Computed values

## a-InGaZnO (In:Ga:Zn = 2:1:3), O atom (neighbours Zn at 1.90 Å (which has 4 O), Zn at 1.93 Å (4 O), In at 2.11 Å (6 O)), defect-free, quenched sample 4, 1 eV broadening, energy scale calibrated to ZnO's measured peak
LAK with a full core hole on r2SCAN geometries results
remark: not checked against measurements; a learned potential made the glass
O K-edge XAS peak cross-section (1st of 3 peaks): 0.84 Mb
oxygen K-edge photoabsorption cross section at peak 2 of 3: 0.94 Mb
O K-edge absorption cross section at the 3rd of 3 peaks: 0.34 Mb

## ordered Hf0.5Zr0.5O2 (space group Pc), C atom occupying an O lattice site neighboring an Al atom occupying a Hf lattice site, polar orthorhombic phase, Hf and Zr in alternate (001) planes, charge 0, spin 1/2, on the O site with 2 Hf and 1 Zr at a mean 2.11 Å, about C1 symmetry, nucleus: C with 1 O at 1.47 Å, 1 Al at 1.93 Å and 1 Zr at 2.31 Å, part of the defect and with the most spin
r2SCAN on HSE06 geometries results
remark: in a test radical the isotropic part was over 25% off the all-electron value
isotropic HFCC for ¹³C: 152 MHz
b(¹³C) (where A∥ = a + 2b): 69.5 MHz

## 180°-rotated stack of CdI2-type monolayer ZnBr2 on monolayer HfSe2 with AbC AcB registry, sites lettered from the bottom, anions in capitals, strained to a common lattice
r2SCAN+rVV10 results
remark: not checked against measurements; rough, as the fitted sliding curve is poor
interlayer shear mode frequency in the rigid-layer approximation: 13.7 cm-1

## silicon, Mn interstitial defect neighboring Ga at a substitutional site, charge +1, spin 5/2, about C3v symmetry, nucleus: Ga with 4 Si at 2.33 to 2.49 Å and 1 Mn at 2.47 Å, part of the defect, 2.47 Å from the atom with the most spin
PBEsol on HSE06 geometries results
Voronoi spin population of the atom: 0.092 electrons

## magnesium oxide, Sc atom occupying a Mg lattice site, net spin 0 μB at charge +1 and 1 μB at charge 0
r2SCAN results
mass-weighted atomic displacement between the relaxed +1 and 0 charge states: 1.13 amu^½ Å
largest single-atom relaxation between charge states +1 and 0: 0.11 Å

## clean (001) face of HfO2 in the monoclinic phase, intact adsorbed AlMe3, coverage 0.95 per nm²
r2SCAN on r2SCAN+rVV10 geometries results
remark: the surface is metastable, as it has a lower form; at best metastable, as a reacted form is lower
ΔE_vac relative to the adsorbate-free surface: -0.04 eV

## splitting of surface-bound SiH3CH3 into adsorbed SiH2CH3 and one hydrogen adatom on the silicon-terminated (110) face of Mo3Si precovered with 17.0 oxygen atoms per square nanometer, 1.35 nm² cell
rev-vdW-DF2 results
remark: this method missed its lab check on clean surfaces' barriers; the layer has a lower arrangement that the search missed; the surface itself rearranges; counts from the reactant's rearranged layer; the top may be too high, as its layer is in a higher form than the reactant's; the search may have missed a lower arrangement of the layer; may include a further rebuilding of the surface
transition-state energy relative to the gas-phase reactant: 0.38 eV

## low-density amorphous InGaZnO4 (5.53 g/cm³), O atom (bonded to 2 In, 1 Ga and 1 Zn; 3.81 Å from the defect) at an O vacancy with one H 3.2 Å away (charge -1; as H on metal; the missing O was bonded to 3 In and 1 Ga; the metals nearest to the vacant site are Zn at 1.4 Å, In at 1.8 Å, In at 2.3 Å, Ga at 3.0 Å and Ga at 3.5 Å)
r2SCAN results
remark: not checked against measurements; a learned potential made the glass; metals trap two of the electrons, and in HSE06 such forms are almost never as stable as charge +1; includes a lasting rearrangement of the glass; without the cell's charged background, about 0.2 eV higher per unit of positive charge; with the core hole its sign may differ
initial-state contribution to the O 1s binding energy shift from the average over O atoms in the defect-free film: 0.36 eV
change in the atom's initial-state O 1s binding energy on introducing the defect: 0.14 eV

## ordered ZnSe0.25S0.75 (space group P-43m), Rh atom occupying a Zn lattice site, an ordered alloy
DD-RSH-CAM results
nearest-neighbor Rh-S distance (charge state +2): 2.23 Å
rhodium displacement from the lattice site in the +2 charge state: 0.17 Å
nearest-neighbor Rh-S distance (charge state +1): 2.32 Å
rhodium displacement from the lattice site in the +1 charge state: 0.09 Å
nearest-neighbor Rh-S distance (charge state 0): 2.39 Å
rhodium displacement from the lattice site in the 0 charge state: 0.02 Å

## clean (110) surface of molybdenum, C atom (bonded to H, O and 2 C; one of 4 alike) of intact adsorbed Ti(OiPr)4, coverage 0.65 per nm²
r2SCAN+rVV10 results
C-H bond distance: 1.10 Å
C-O bond distance: 1.43 Å
carbon–carbon bond length: 1.51 Å
z coordinate relative to the highest non-hydrogen atom of the slab without adsorbate: 3.3 Å

## gallium nitride, Cd atom occupying a Ga lattice site neighboring an Al atom occupying a Ga lattice site, charge 0, spin 1/2, about Cs symmetry, nucleus: Cd with 4 N at 2.14 to 2.26 Å, part of the defect, 2.26 Å from the atom with the most spin
HSE06 results
remark: the isotropic part lacks core polarization
¹¹¹Cd principal hyperfine coupling of smallest magnitude: 323 MHz
¹¹¹Cd principal hyperfine coupling of intermediate magnitude: 467 MHz
largest-magnitude principal value of the ¹¹¹Cd hyperfine tensor: 468 MHz

## amorphous indium-gallium oxide (3:1 In:Ga), In atom (bonded to 5 O; 3.93 Å from the defect) at two interstitial H from a split H2 (charge 0; as one H on metal and a hydroxyl; the metals nearest to either H are In at 1.9 Å, In at 2.4 Å, Ga at 2.4 Å, In at 2.5 Å and In at 2.9 Å)
LAK on r2SCAN geometries results
remark: such values missed their lab check, which had only other elements; a learned potential made the glass
C_Q (e²qQ/h) of ¹¹⁵In: 295 MHz